Calculated properties

Within DFT (PBEsol), cubic dinickel boride (311) (space group Fm-3m) (8.7 Å slab) is found to have an E_vac − E_F of 4.66 eV.

Within vdW-DF3-opt2, Se on the Te site (site 2 of 4) in monoclinic Cd3 Hg3 S2 Te4 (space group Pm) (substituted fraction x = 1/8) is found to have a calculated E_LUMO − E_HOMO of 0.000 eV.